Simulation summary

As4Hf2Ni2Pd2Ti (space group No. 6) / DFT-r2SCAN / free-carrier plasma frequency: 0.81 eV / root-mean-square Fermi velocity: 2.11 ×10⁵ m/s / ρ_0 × λ: 168 ×10⁻¹⁶ Ω m² / plasma frequency along the direction where it is lowest: 0.55 eV / Drude plasma energy (maximum over directions): 1.04 eV / resistivity–mean free path product along the best axis: 99.4 ×10⁻¹⁶ Ω m²